Ba$_{3}$AgO (barium silver oxide) in C2/m
functional: r2SCAN+rVV10
wavelength of the dip in R(λ): 500 nm
reflectance at the local minimum of the reflection spectrum: 27 %

Ti$_{4}$CuC$_{2}$S in P$\bar{6}$m2
functional: r2SCAN
wavelength of the dip in R(λ): 510 nm
reflectance at the local minimum of the reflection spectrum: 43 %

TaMoSb (tantalum molybdenum antimonide) in P4/nmm
functional: r2SCAN+rVV10
wavelength of the dip in R(λ): 450 nm
reflectance at the local minimum of the reflection spectrum: 47 %

CaLaAuGe (calcium lanthanum gold germanide) in F$\bar{4}$3m
functional: r2SCAN
wavelength of the dip in R(λ): 660 nm
reflectance at the local minimum of the reflection spectrum: 47 %

EuPtGe (europium platinum germanide) in P2$_{1}$3
functional: r2SCAN
wavelength of the dip in R(λ): 700 nm
reflectance at the local minimum of the reflection spectrum: 47 %

Hf2SnSb3 in P-4m2
functional: r2SCAN
wavelength of the dip in R(λ): 400 nm
reflectance at the local minimum of the reflection spectrum: 50 %

Ca$_{3}$ZnIn$_{3}$Ge$_{2}$ (calcium zinc indium germanide) in P$\bar{6}$2m
functional: r2SCAN
wavelength of the dip in R(λ): 740 nm
reflectance at the local minimum of the reflection spectrum: 56 %

ZrRuAl$_{2}$ intermetallic in P4/mmm
functional: r2SCAN
wavelength of the dip in R(λ): 570 nm
reflectance at the local minimum of the reflection spectrum: 36 %

Zr2Rh4Pt2B in I4/mmm
functional: r2SCAN
wavelength of the dip in R(λ): 560 nm
reflectance at the local minimum of the reflection spectrum: 50 %

TiVMnFe in P4mm
functional: r2SCAN
wavelength of the dip in R(λ): 490 nm
reflectance at the local minimum of the reflection spectrum: 49 %

Zr$_{5}$Ti$_{4}$Ir$_{4}$ intermetallic in I4/m
functional: r2SCAN
wavelength of the dip in R(λ): 440 nm
reflectance at the local minimum of the reflection spectrum: 44 %

Sc2Pd3 in Cmcm
functional: r2SCAN
wavelength of the dip in R(λ): 440 nm
reflectance at the local minimum of the reflection spectrum: 33 %

TiAg$_{3}$Zn$_{12}$ intermetallic in P4/mmm
functional: r2SCAN
wavelength of the dip in R(λ): 660 nm
reflectance at the local minimum of the reflection spectrum: 71 %

Ca6Au5Ga in Immm
functional: r2SCAN
wavelength of the dip in R(λ): 470 nm
reflectance at the local minimum of the reflection spectrum: 29 %

NiGaGe in R-3m
functional: r2SCAN
wavelength of the dip in R(λ): 620 nm
reflectance at the local minimum of the reflection spectrum: 41 %

MgAu14Zn in P4/mmm
functional: r2SCAN
wavelength of the dip in R(λ): 490 nm
reflectance at the local minimum of the reflection spectrum: 41 %